When interstitial H in amorphous In-Sn-Zn oxide (In:Sn:Zn = 1:1:1) (150-atom sample no. 1, Fermi level at the conduction band minimum, against ½H2) is calculated with DD-PBE0 (remark: a learned potential made the glass; the activation energy is too high, to judge by measurements on In-Ga-Zn oxides), the formation energy of the most stable site plus percolation barrier for migration, charge +1 is 0.29 eV.